| Compound | Symmetry | System | Theory | Result |
|---|---|---|---|---|
| SrCaScAgTe4 | P2/m, no. 10 | - | optB88-vdW | average volume per atom 30.8 Å³ per atom |
| MgPt5As | P4/mmm, no. 123 | substitutional Li impurity at the Mg site, 1 out of 4 | DFT-PBEsol | density of states within about 0.4 eV of the Fermi energy 0.491 states/eV per atom |
| Rh5Ni(110) | P4/mmm, no. 123 | d_slab = 5.7 Å | DFT-PBEsol | workfunction 5.06 eV |
| CrIr2Zn(110) | P4/mmm, no. 123 | d_slab = 7.7 Å | PET-OMat-S (machine-learned potential) | γ_surf 2.39 J/m^2 |
| Sc3Ru4In | C2/m | - | DFT-r2SCAN | average volume per atom 16.3 Å³ per atom |
| In2SeS | P3m1 | neutral Se interstitial, 36-atom cell | rMS-RPBEl | calculated widest band gap in the vicinity of the Fermi level 0.775 eV; calculated energy separation between the highest filled and lowest empty states 0.775 eV |
| NbW6Mo | P4/mmm | Sc substituting for Nb, 1 in 4 | DFT-PBEsol | energy of substitution 0.58 eV |
| MnCoPdNi | P4_2/mmc, no. 131 | substitutional Pt impurity at the Co site, 1 out of 8 | DFT-PBEsol | density of states within about 0.4 eV of the Fermi energy 1.242 states/eV per atom; spin polarisation near the Fermi level -1.87 %; total spin moment per cell 43.04 Bohr magnetons; largest local spin magnetic moment μ_spin 3.209 Bohr magnetons |